Computed values

When C3 Ge2 Si4 Sn1 in Cm is calculated with DFT (r2SCAN), the volume is 15.0 Å³ per atom.
When Ba2CaLaSb2 in P-4m2 is calculated with r²SCAN+SOC, the volume is 38.5 Å³ per atom.
When As1 Ga1 In3 Sb3 in R3m is calculated with PET-OMat-S (machine-learned potential), the volume is 33.2 Å³ per atom.
When Ti6InPb in Pm-3 is calculated with DFT-PBEsol, the volume is 17.6 Å³ per atom.